First-principles data

wurtzite AlN, strontium incorporated on the aluminum sublattice (Sr_{Al}), charge +1, spin 1, about Cs symmetry, nucleus: N with 4 Al at 1.86 to 1.91 Å, 2.77 Å from the atom with the most spin, mean of 2 alike
functional: r²SCAN on HSE06 geometries
e²Qq/h (¹⁴N): -0.09 MHz
spin-up minus spin-down electron count in the atom's Voronoi cell: 0.063 electrons